Simulation summary

## Sn$_{3}$TiSc$_{2}$Na$_{2}$O$_{12}$ (space group R3)
MACE-MPA-0 (machine-learned potential) results
formation energy from the elements: -2.46 eV/atom

## BiIn$_{4}$ (010) (space group C2/m), film thickness 9.4 Å
HSE06 results
DOS near E$_{F}$ (about ±0.2 eV): 0.438 states/eV per atom